compound & symmetry & method & result \\
\hline
Rh2TaGa & I4/mmm & r²SCAN & formation energy -0.7 eV/atom \\
Cd2 O1 S1 & I$\bar{4}$2d, tetragonal & r²SCAN & shear modulus μ 16 GPa; Young's modulus of elasticity 46 GPa \\